Simulation summary

tetragonal Sc4CNO2 (I4/mmm), neutral Sc-site vacancy (V_Sc) (next to 2 C, 2 N and 2 O), 40-atom cell
functional: PBEsol
density of states within about 0.4 eV of the Fermi level: 0.176 states/eV per atom

LaRu2SiAs (I4mm)
functional: r²SCAN+SOC
density of states within about 0.4 eV of the Fermi level: 0.408 states/eV per atom

rhombohedral Ba3MoWO9 (R3c)
functional: HSE06
calculated band gap: 4.58 eV

TiPt5P (P4/mmm), Cl substituting for P, 1 in 4
functional: PET-OMat-S (machine-learned potential)
substitution energy: 3.70 eV

trigonal NaLi3C2O6 (P-3m1)
functional: evGW0@PBEsol
calculated band gap: 6.19 eV

MgZn3Se3Te (Amm2), neutral Mg-on-Zn antisite (next to 2 Se and 2 Te), 32-atom cell, from the pure elements
functional: r2SCAN
formation energy: -0.93 eV

orthorhombic Ti5In6 (Immm), (001) face, 6.6 Å film
functional: PBEsol
surface energy: 1.46 J/m²

tetragonal Na2AgCl3 (I4/mmm), neutral Na-site vacancy (V_Na), 30-atom cell
functional: PBEsol
remark: doubtful
net spin moment of the cell: 0.165 μB
largest spin moment on one atom: 0.016 μB

rhombohedral Ba3Pd2Ag7 (R-3m)
functional: r2SCAN
formation energy: -0.24 eV per atom

hexagonal Nb4B2SnGe (P-6m2)
functional: PBEsol
bulk modulus: 179 GPa

Sr2TeSeV4O16 (C2/m)
functional: r2SCAN
remark: doubtful: the cell and its end members may not have kept one structure
energy of mixing from SrTeV2O8 and SrSeV2O8 in the C2/m structure: 2.689 meV/atom

GaAl2AsSb2 (Cm), (010) surface, 4.2 Å film
functional: r2SCAN
surface energy: 0.54 J/m²

Hf2Ta3NbC6 (P-1), neutral C interstitial, 24-atom cell, from the pure elements
functional: PBEsol
formation energy: 5.12 eV

cubic NbFe2In (Fm-3m), neutral antisite In on the Nb sublattice (In_Nb), 32-atom cell
functional: HSE06
density of states within about 0.4 eV of the Fermi level: 0.339 states/eV per atom

HfTiV2Se8, 2D sheet
functional: r2SCAN
remark: doubtful
work function: 5.50 eV

monoclinic NbTi2SnS8 (C2)
functional: HSE06+D3(BJ)
remark: doubtful: it includes the strain energy of another functional's geometry
formation energy: -1.16 eV per atom